Computed values

crystal; case; functional; remark; result
conversion of surface-bound cyclo[CCH(O)CH₂CH₂CCHCH₂CH₂] to cyclo[CCH(O)CH₂CH₂CCHCHCH₂] by O adatoms, with OH* as co-product, on Rh(100); -; rev-vdW-DF2; not checked against measurements; reaction energy for separately adsorbed reactants and products -0.58 eV
reaction MoH2Cp2* + H* → MoH2(Cp)* + CpH* on Mo/Si-terminated tetragonal MoSi2(110); -; rev-vdW-DF2; this method puts whole depositions too far uphill; reaction energy for separately adsorbed reactants and products -0.67 eV
AlCl₂* + CuI* → AlCl₂I* + Cu* on Al/Cu-terminated θ-CuAl₂(101); -; optB88-vdW//rev-vdW-DF2; this method puts whole depositions too far uphill; reaction energy for separately adsorbed reactants and products -0.01 eV
the reaction HCOOH* → HCOO* + H* on Ir(111) precovered with 1.9 acac per nm²; 1.61 nm² cell, acac: acetylacetonate; RPBE//rev-vdW-DF2; not checked against measurements; reaction energy for separately adsorbed reactants and products -0.46 eV
amorphous Ga2O3; reaction Ga-O + H2S → Ga-SH + H-O of one molecule with one Ga-O bond, at one 2.01 Å bond picked as typical, with the attacked Ga bonded to 6 O, and the leaving O to 3 Ga at angles of 107° and 131° to the bond; r²SCAN on r²SCAN+rVV10 geometries; "the same calculation in r2SCAN+rVV10 missed its lab check on reaction energies; a learned potential made the glass; other bonds change too; the search is unsure in glasses with a metal"; reaction energy relative to the gas-phase molecule and the pristine glass (negative = exothermic) 1.64 eV
reaction AlH2(iPr-amd)* → AlH2* + iPr-amd* on Al/Cu-terminated η2-CuAl(001) (axes b < c < a); iPr-amd: N,N'-diisopropylacetamidinate; optB88-vdW//rev-vdW-DF2; this method puts whole depositions too far uphill; reaction energy for separately adsorbed reactants and products -0.10 eV
low-cristobalite SiO₂(101) with 4.9 single silanol groups per square nanometre; "reaction O-H* + Ni(dmap)2 → O-Ni(dmap)* + Hdmap (first ligand exchange; dmap = 1-dimethylamino-2-propoxo), surface cell area 1.63 nm²"; rev-vdW-DF2//r²SCAN+rVV10; "not checked against measurements; its electronic state is in doubt"; energy of reaction from isolated reactants to isolated products, at the best site identified 0.22 eV
reaction SiI* + H* → HI* + Si* on Co/Si-terminated CoSi₂(110); -; r²SCAN+rVV10//rev-vdW-DF2; not checked against measurements; reaction energy for separately adsorbed reactants and products 1.60 eV